Pca2_1 HfO2 with 12.5 cat.% Al filling consecutive cation layers one by one along the a axis and compensating V_O on 3.12% of O sites, stress-free, Hf28Al4O62 cell, single domain, axis 1 the long one and 3 along the polarization as counted from fluorite | DFT (PBEsol) (remark: not checked against measurements) | film piezoelectric modulus d33,f under substrate clamping, along c: -6.68 pm/V
gas-phase dissociative ionization e⁻ + IrCp(C2H4) → Ir(C2H4) + Cp⁺ + 2 e⁻ | r2SCAN-D4//ωB97X-D3(BJ) (remark: not checked against measurements) | thermochemical threshold Eth(0 K): 12.02 eV
gas-phase electron-impact dissociative ionization OsOF + e⁻ → O⁺ + OsF + 2e⁻ | PBE0-D3(BJ)//ωB97X-D3(BJ) (remark: not checked against measurements; includes a large, rough spin-orbit shift) | thermochemical threshold Eth(0 K): 19.68 eV
wurtzite AlN doped with 33.3% Gd on the cation sites, (0001) film at -1% biaxial strain, one quasi-random Al32Gd16N48 cell, single domain | DFT-LDA (remark: the same calculation in r2SCAN+rVV10 missed its lab check) | piezoelectric charge constant d33,f of a clamped film, perpendicular to the film plane: 7.18 pm/V